Simulation summary

[LAK on r2SCAN geometries] amorphous phase of In-Ga-Zn-O with 5:1:6 cation stoichiometry, O atom (neighbours Zn at 1.91 Å (which has 3 O), Zn at 1.99 Å (4 O), Zn at 2.14 Å (4 O), In at 2.32 Å (6 O); 2.78 Å from the defect) at an O vacancy (charge +1; the missing O was bonded to 1 In and 2 Zn; nearest metals Zn at 1.9 Å, Zn at 1.9 Å, In at 2.3 Å, Zn at 2.8 Å and Zn at 3.1 Å) (remark: not checked against measurements; a learned potential made the glass; it may ionize in a larger cell; this form is never the stable one in HSE06): isotropic ¹⁷O hyperfine coupling = -44.1 MHz, principal ¹⁷O hyperfine value (smallest in size) = -34.9 MHz, principal ¹⁷O hyperfine value (middle in size) = -35.1 MHz, principal ¹⁷O hyperfine value (largest in size) = -62.3 MHz
[r²SCAN] amorphous InGaZnO4 of low density (4.75 g/cm³), O atom (neighbours Ga at 1.82 Å (which has 4 O), In at 2.14 Å (4 O), In at 2.15 Å (5 O); 2.72 Å from the defect) at an O vacancy (charge +1; the missing O was bonded to 1 In, 1 Ga and 1 Zn; nearest metals In at 1.7 Å, Zn at 1.9 Å, Ga at 2.7 Å, Zn at 2.9 Å and Zn at 3.6 Å) (remark: not checked against measurements; a learned potential made the glass; this form is never the stable one in HSE06): isotropic ¹⁷O hyperfine coupling = -96.0 MHz, principal ¹⁷O hyperfine value (smallest in size) = -85.0 MHz, principal ¹⁷O hyperfine value (middle in size) = -86.0 MHz, principal ¹⁷O hyperfine value (largest in size) = -118 MHz
[LAK on r2SCAN geometries] a-In-Ga-O (cation ratio In:Ga = 2:1), O atom (neighbours In at 2.08 Å (which has 4 O), In at 2.09 Å (6 O), Ga at 2.21 Å (6 O), In at 2.60 Å (7 O); 3.53 Å from the defect) at an O vacancy (charge +1; the missing O was bonded to 2 In and 2 Ga; nearest metals In at 1.8 Å, Ga at 2.0 Å, In at 2.3 Å, Ga at 2.8 Å and Ga at 3.4 Å) (remark: not checked against measurements; a learned potential made the glass; it may ionize in a larger cell; this form is never the stable one in HSE06): isotropic ¹⁷O hyperfine coupling = -19.7 MHz, principal ¹⁷O hyperfine value (smallest in size) = -11.7 MHz, principal ¹⁷O hyperfine value (middle in size) = -12.0 MHz, principal ¹⁷O hyperfine value (largest in size) = -35.4 MHz
[r²SCAN] a-In-Zn-O (cation ratio In:Zn = 1:3), O atom (neighbours Zn at 2.00 Å (which has 5 O), Zn at 2.03 Å (4 O), Zn at 2.03 Å (5 O), In at 2.11 Å (5 O); 2.57 Å from the defect) at interstitial H (charge 0; as H on metal; nearest metals Zn at 1.7 Å, Zn at 2.1 Å, Zn at 2.5 Å, Zn at 2.8 Å and Zn at 3.1 Å) (remark: a learned potential made the glass; the structure isn't a minimum in HSE06; this form is never the stable one in HSE06): isotropic ¹⁷O hyperfine coupling = -27.0 MHz, principal ¹⁷O hyperfine value (smallest in size) = -9.6 MHz, principal ¹⁷O hyperfine value (middle in size) = -9.7 MHz, principal ¹⁷O hyperfine value (largest in size) = -61.6 MHz
[LAK on r2SCAN geometries] amorphous phase of In-Ga-Zn-O with 1:3:6 cation stoichiometry, O atom (neighbours Ga at 1.78 Å (which has 3 O), Zn at 1.90 Å (4 O), Zn at 1.97 Å (5 O); 2.91 Å from the defect) at an O vacancy (charge +1; the missing O was bonded to 1 Ga and 3 Zn; nearest metals Ga at 1.8 Å, Zn at 1.9 Å, Zn at 2.1 Å, Zn at 2.6 Å and Zn at 3.3 Å) (remark: not checked against measurements; a learned potential made the glass; this form is never the stable one in HSE06): isotropic ¹⁷O hyperfine coupling = -40.0 MHz, principal ¹⁷O hyperfine value (smallest in size) = -25.1 MHz, principal ¹⁷O hyperfine value (middle in size) = -25.5 MHz, principal ¹⁷O hyperfine value (largest in size) = -69.6 MHz
[HSE06 on r2SCAN geometries] a-Ga-Zn-O (cation ratio Ga:Zn = 1:1), O atom (neighbours Ga at 1.86 Å (which has 5 O), Zn at 1.92 Å (4 O), Zn at 1.95 Å (3 O); 5.43 Å from the defect) at an O vacancy holding one H (charge 0; as H on metal; the missing O was bonded to 2 Ga and 2 Zn; nearest metals Zn at 1.9 Å, Zn at 2.0 Å, Ga at 2.4 Å, Ga at 2.4 Å and Zn at 3.1 Å) (remark: not checked against measurements; a learned potential made the glass; this form is never the stable one in HSE06): isotropic ¹⁷O hyperfine coupling = -46.7 MHz, principal ¹⁷O hyperfine value (smallest in size) = -37.0 MHz, principal ¹⁷O hyperfine value (middle in size) = -37.3 MHz, principal ¹⁷O hyperfine value (largest in size) = -65.9 MHz
[HSE06 on r2SCAN geometries] a-In-Ga-O (cation ratio In:Ga = 3:1), O atom (neighbours Ga at 1.89 Å (which has 3 O), In at 2.21 Å (5 O), In at 2.29 Å (6 O), In at 2.37 Å (6 O); 2.66 Å from the defect) at an O vacancy (charge +1; the missing O was bonded to 3 In and 1 Ga; nearest metals Ga at 1.9 Å, In at 2.1 Å, In at 2.4 Å, In at 2.5 Å and In at 3.7 Å) (remark: not checked against measurements; a learned potential made the glass; this form is never the stable one in HSE06): isotropic ¹⁷O hyperfine coupling = -56.5 MHz, principal ¹⁷O hyperfine value (smallest in size) = -44.7 MHz, principal ¹⁷O hyperfine value (middle in size) = -45.2 MHz, principal ¹⁷O hyperfine value (largest in size) = -79.5 MHz
[HSE06 on r2SCAN geometries] amorphous phase of In-Ga-Zn-O with 1:2:1 cation stoichiometry, O atom (neighbours Ga at 1.89 Å (which has 4 O), Zn at 1.95 Å (4 O), Zn at 1.99 Å (4 O); 2.45 Å from the defect) with the most spin in its sphere at interstitial H (charge 0; as H on metal; nearest metals Zn at 1.6 Å, Ga at 2.6 Å, Zn at 3.2 Å, Ga at 3.4 Å and In at 3.4 Å) (remark: a learned potential made the glass; the structure isn't a minimum in HSE06; this form is never the stable one in HSE06): isotropic ¹⁷O hyperfine coupling = -58.0 MHz, principal ¹⁷O hyperfine value (smallest in size) = -12.0 MHz, principal ¹⁷O hyperfine value (middle in size) = -12.0 MHz, principal ¹⁷O hyperfine value (largest in size) = -152 MHz
[r²SCAN] amorphous phase of In-Ga-Zn-O with 3:1:1 cation stoichiometry, O atom (neighbours In at 2.07 Å (which has 4 O), In at 2.22 Å (5 O), In at 2.25 Å (6 O), In at 2.35 Å (6 O); 2.72 Å from the defect) at an O vacancy (charge +1; the missing O was bonded to 3 In; nearest metals In at 2.1 Å, In at 2.1 Å, In at 2.1 Å, Ga at 3.5 Å and In at 3.8 Å) (remark: not checked against measurements; a learned potential made the glass; this form is never the stable one in HSE06): isotropic ¹⁷O hyperfine coupling = -63.2 MHz, principal ¹⁷O hyperfine value (smallest in size) = -47.8 MHz, principal ¹⁷O hyperfine value (middle in size) = -49.0 MHz, principal ¹⁷O hyperfine value (largest in size) = -92.9 MHz
[r²SCAN] amorphous Ga2O3, O atom (neighbours Ga at 1.85 Å (which has 4 O), Ga at 1.88 Å (5 O), Ga at 2.12 Å (6 O); 2.18 Å from the defect) at an O vacancy (charge +1; the missing O was bonded to 4 Ga; nearest metals Ga at 1.7 Å, Ga at 2.1 Å, Ga at 2.2 Å, Ga at 2.3 Å and Ga at 3.3 Å) (remark: not checked against measurements; a learned potential made the glass; this form is never the stable one in HSE06): isotropic ¹⁷O hyperfine coupling = -72.5 MHz, principal ¹⁷O hyperfine value (smallest in size) = -60.0 MHz, principal ¹⁷O hyperfine value (middle in size) = -60.6 MHz, principal ¹⁷O hyperfine value (largest in size) = -96.8 MHz
[HSE06 on r2SCAN geometries] a-In-Ga-O (cation ratio In:Ga = 1:2), O atom (neighbours Ga at 1.89 Å (which has 4 O), Ga at 1.90 Å (5 O), In at 2.11 Å (5 O); 2.44 Å from the defect) at interstitial H (charge 0; as H on metal; nearest metals Ga at 2.1 Å, Ga at 2.5 Å, In at 2.5 Å, Ga at 2.6 Å and Ga at 3.1 Å) (remark: a learned potential made the glass; this form is never the stable one in HSE06): isotropic ¹⁷O hyperfine coupling = -22.3 MHz, principal ¹⁷O hyperfine value (smallest in size) = -10.4 MHz, principal ¹⁷O hyperfine value (middle in size) = -11.0 MHz, principal ¹⁷O hyperfine value (largest in size) = -45.5 MHz
[r²SCAN] amorphous phase of In-Ga-Zn-O with 1:3:2 cation stoichiometry, O atom (neighbours Ga at 1.86 Å (which has 3 O), Ga at 1.87 Å (4 O), Ga at 1.88 Å (4 O); 3.07 Å from the defect) at an O vacancy (charge +1; the missing O was bonded to 2 Ga and 1 Zn; nearest metals Ga at 1.6 Å, Zn at 1.9 Å, Ga at 2.5 Å, Ga at 3.0 Å and In at 3.5 Å) (remark: not checked against measurements; a learned potential made the glass; it may ionize in a larger cell; this form is never the stable one in HSE06): isotropic ¹⁷O hyperfine coupling = -72.4 MHz, principal ¹⁷O hyperfine value (smallest in size) = -64.5 MHz, principal ¹⁷O hyperfine value (middle in size) = -64.8 MHz, principal ¹⁷O hyperfine value (largest in size) = -87.8 MHz
[r²SCAN] a-In-Ga-O (cation ratio In:Ga = 1:5), O atom (neighbours Ga at 1.84 Å (which has 4 O), Ga at 1.84 Å (3 O), In at 2.19 Å (6 O); 2.59 Å from the defect) at an O vacancy (charge +1; the missing O was bonded to 3 Ga; nearest metals Ga at 1.7 Å, Ga at 1.8 Å, Ga at 2.3 Å, Ga at 2.7 Å and Ga at 3.4 Å) (remark: not checked against measurements; a learned potential made the glass; the structure isn't a minimum in HSE06; this form is never the stable one in HSE06): isotropic ¹⁷O hyperfine coupling = -49.5 MHz, principal ¹⁷O hyperfine value (smallest in size) = -37.2 MHz, principal ¹⁷O hyperfine value (middle in size) = -37.7 MHz, principal ¹⁷O hyperfine value (largest in size) = -73.6 MHz
[HSE06 on r2SCAN geometries] a-Ga-Zn-O (cation ratio Ga:Zn = 5:1), O atom (neighbours Ga at 1.86 Å (which has 4 O), Ga at 1.89 Å (3 O), Ga at 1.91 Å (5 O); 3.21 Å from the defect) at an O vacancy (charge +1; the missing O was bonded to 3 Ga; nearest metals Ga at 1.6 Å, Ga at 1.7 Å, Ga at 2.6 Å, Ga at 3.3 Å and Ga at 3.4 Å) (remark: not checked against measurements; a learned potential made the glass; the structure isn't a minimum in HSE06; this form is never the stable one in HSE06): isotropic ¹⁷O hyperfine coupling = -17.3 MHz, principal ¹⁷O hyperfine value (smallest in size) = -8.3 MHz, principal ¹⁷O hyperfine value (middle in size) = -8.5 MHz, principal ¹⁷O hyperfine value (largest in size) = -35.1 MHz
[r²SCAN] amorphous In-Ga-Zn oxide (In:Ga:Zn = 3:1:2), O atom (neighbours Zn at 1.96 Å (which has 4 O), In at 2.04 Å (5 O), In at 2.10 Å (6 O); 2.44 Å from the defect) at interstitial H (charge 0; as H on metal; nearest metals Zn at 1.7 Å, In at 2.6 Å, In at 2.7 Å, Zn at 3.0 Å and Ga at 3.0 Å) (remark: a learned potential made the glass; the structure isn't a minimum in HSE06; this form is never the stable one in HSE06): isotropic ¹⁷O hyperfine coupling = -55.3 MHz, principal ¹⁷O hyperfine value (smallest in size) = -39.8 MHz, principal ¹⁷O hyperfine value (middle in size) = -40.1 MHz, principal ¹⁷O hyperfine value (largest in size) = -86.0 MHz
[HSE06 on r2SCAN geometries] amorphous Ga-Zn oxide (Ga:Zn = 2:1), O atom (neighbours Ga at 1.85 Å (which has 5 O), Ga at 1.90 Å (4 O), Ga at 1.93 Å (3 O); 3.27 Å from the defect) at an O vacancy (charge +1; the missing O was bonded to 3 Ga; nearest metals Ga at 1.7 Å, Ga at 2.4 Å, Zn at 3.3 Å, Zn at 3.4 Å and Ga at 3.5 Å) (remark: not checked against measurements; a learned potential made the glass; this form is never the stable one in HSE06): isotropic ¹⁷O hyperfine coupling = -65.5 MHz, principal ¹⁷O hyperfine value (smallest in size) = -54.8 MHz, principal ¹⁷O hyperfine value (middle in size) = -54.9 MHz, principal ¹⁷O hyperfine value (largest in size) = -86.7 MHz
[r²SCAN] amorphous phase of In-Ga-Zn-O with 1:1:2 cation stoichiometry, O atom (neighbours Ga at 1.82 Å (which has 3 O), Zn at 1.87 Å (4 O), Zn at 1.95 Å (4 O); 3.23 Å from the defect) at an O vacancy holding one H (charge 0; as H on metal; the missing O was bonded to 1 Ga and 3 Zn; nearest metals Zn at 1.8 Å, Ga at 1.8 Å, Zn at 2.9 Å, Zn at 3.4 Å and Zn at 3.4 Å) (remark: not checked against measurements; a learned potential made the glass; this form is never the stable one in HSE06): isotropic ¹⁷O hyperfine coupling = -46.6 MHz, principal ¹⁷O hyperfine value (smallest in size) = -28.0 MHz, principal ¹⁷O hyperfine value (middle in size) = -28.8 MHz, principal ¹⁷O hyperfine value (largest in size) = -83.1 MHz